Calculated properties

Pb2TmSbO6 [R-3] by DFT-r2SCAN -> splitting of the top two valence bands 0.20 eV
calcite-type magnesium carbonate by DFT-r2SCAN -> splitting of the top two valence bands 0.00 eV
KNa₄CuO₂Te [P4/mmm] by DFT-r2SCAN -> splitting of the top two valence bands 0.00 eV
CsTaN₂ [I4̄2d] by DFT-r2SCAN -> splitting of the top two valence bands 0.00 eV